- low quartz SiO2(10-10) with 7.6 vicinal silanols per square nanometre, etch step (*O)3Si(OH) + HF(g) + NH3(g) → (*O)3SiF + H2O(g) + NH3(g) (HF replacing OH, with NH3 as the proton's relay), simulation cell of 1.31 nm²: rev-vdW-DF2//r2SCAN+rVV10 (remark: not checked against measurements; a proton is already shared or passed in the adsorbed state) energy change on co-adsorbing the two unreacted molecules (negative means bound) -1.76 eV